Computed values

Compound  Space group  Method  Net moment [μB/atom]
La3Pd6Al2  Im-3m  r²SCAN  0.12
Ag16Zn8HfSi7O32  P1  r²SCANh  0.00
PdBa₂  #62  r²SCAN  0.00
Mn  #213  r²SCAN  0.00